First-principles data

Within PBE+D3, a neutral vacancy on the gallium sublattice (V_Ga) in rhombohedral ordered In0.75Ga0.25Sb0.25P0.75 [R3m] (32-atom cell, from the pure elements) (remark: doubtful: it includes the strain energy of another functional's geometry) is found to have a formation enthalpy of 2.1 eV.
The (100) surface of Co6Pd [C2/m] (8.4 Å film) was studied in vdW-DF-C09, where its electronic DOS in a window of about ±0.2 eV centered on the Fermi energy equals 1.119 states/eV per atom, its spin polarisation of the electronic states near the Fermi level equals -71.87 % and its maximum local spin moment equals 1.887 Bohr magnetons.
Within PET-OMAD-S+D3(BJ) (machine-learned potential), a two-dimensional crystal of W3Se5S is found to have an E_f of -0.5 eV/atom.
tetragonal ordered Al0.5Ga0.5P [P-4m2] was studied in GGA-PBE, where its max. Γ phonon freq. (computed cell) equals 423.5 1/cm and its excess enthalpy over a mechanical mixture of F-43m GaP and F-43m AlP equals 3.082 meV per atom.